Within r2SCAN, the neutral V_{N} defect (next to 4 In and 2 Sc) in Sc2In2GaN5 (Immm, orthorhombic) (30-atom host supercell) is found to have a mean outward displacement of first-shell atoms from the defect site of -0.004 Å and a maximum host-atom displacement Δr_max of 0.104 Å.
A slab cut parallel to the (110) plane of EuIn4 (approximately 9 Å thick, with Tl on the outermost In sites) was studied in HISS, where its computed energy gap equals 0.00 eV.
The (11-20) surface of ilmenite-type zinc metasilicate (R-3, rhombohedral) (thickness t = 9.5 Å) was studied in HISS, where its computed direct band gap equals 5.780 eV.
Experiment gives Co (P63/mmc) an ordered moment of 1.72 μB (for Co, 0 K, neutron diffraction) and a magnetic anisotropy constant of 0.412 MJ/m³ (hexagonal compact, 298 K, K1). alpha-cobalt (P6_3/mmc, hexagonal) was studied in PBEsol, where its electronic density of states near the Fermi level (within about 0.2 eV) equals 0.851 states/eV per atom, its spin polarisation of the electronic states near the Fermi level equals -62.50 %, its highest spin moment of any atom equals 1.552 μ_B, its MCA energy (positive for easy-axis anisotropy) equals -0.001 meV/atom, its magnetocrystalline anisotropy energy density (positive for an easy axis) equals -0.008 MJ/m³ and its orbital contribution to the magnetic moment of the most magnetic element equals 0.069 μ_B.